First-principles data

LDA predicts that the (100) facet of MgCaP in No. 139 (10.2 Å film) has an E$_{surf}$ of 1.13 J/m².
r2SCAN predicts that the (10-10) facet of Ni$_3$Nb$_2$Si Laves phase (8.3 Å film) has an E$_{surf}$ of 2.60 J/m².
EAM (force field) predicts that the (110) facet of Mo$_2$Ta in No. 123 (4.5 Å film) has an E$_{surf}$ of 2.14 J/m².
LDA gives the (110) facet of BaCaCdAsBi in No. 36 (8.9 Å film) (remark: doubtful: it includes the strain energy of another functional's geometry) an E$_{surf}$ of 0.76 J/m².
PBEsol gives the (100) surface of Ag5F4Br in I4/m (11.7 Å film) an E$_{surf}$ of 0.30 J/m².
WC gives the (100) facet of niobium diarsenide (NbAs$_2$) in No. 12 (12.2 Å film) (remark: doubtful: it includes the strain energy of another functional's geometry) an E$_{surf}$ of 1.69 J/m².
SevenNet-l3i5 (machine-learned potential) predicts that Cs2RuCl6 (110) in Fm-3m (14.3 Å thick layer) has an E$_{surf}$ of 0.08 J/m².
HSE06 predicts that the (100) facet of AuZr$_2$Ge$_2$ in No. 127 (6.8 Å film) (remark: doubtful: it includes the strain energy of another functional's geometry) has an E$_{surf}$ of 1.70 J/m².
r2SCAN gives the (110) facet of AgAu$_8$ in No. 139 (18.3 Å film) an E$_{surf}$ of 1.00 J/m².
r2SCAN+D3(BJ) gives the (100) surface of K2NiF4-type Ca2SiO4 in I4/mmm (7.1 Å film) an E$_{surf}$ of 1.56 J/m².
r2SCAN+SOC gives the (110) facet of GaIr$_2$W in No. 123 (8.0 Å film) (remark: doubtful: it includes the strain energy of another functional's geometry) an E$_{surf}$ of 2.64 J/m².
r2SCAN gives the (11-20) facet of lithium niobite (LiNbO$_2$) in No. 160 (10.1 Å film) an E$_{surf}$ of 2.43 J/m².
MACE-MPA-0 (machine-learned potential) predicts that the (11-20) facet of NbSrO$_3$ in No. 167 (8.5 Å film) has an E$_{surf}$ of 1.02 J/m².
PBEsol predicts that the (110) facet of Ir$_2$HfMg in No. 123 (6.8 Å film) has an E$_{surf}$ of 2.18 J/m².
PBEsol gives the (11-20) surface of RbIrPoO6 in P312 (5.5 Å film) an E$_{surf}$ of 0.35 J/m².
HSE06 predicts that the (110) facet of Zn$_4$Ca$_5$Sr in No. 123 (10.4 Å film) (remark: doubtful: it includes the strain energy of another functional's geometry) has an E$_{surf}$ of 0.55 J/m².